Formula; Space group; System; Method; Remark; Substitutional energy [eV]
Ru5CuAl6; C2/m; Si substituting for Al (next to 6 Al, 2 Cu and 6 Ru), 1 in 12; r2SCAN+SOC; -; -0.32
BaCdOSe; P6_3mc; In atom occupying a Cd lattice site, 1 of 8 replaced; HSE06; doubtful: it includes the strain energy of another functional's geometry; 0.93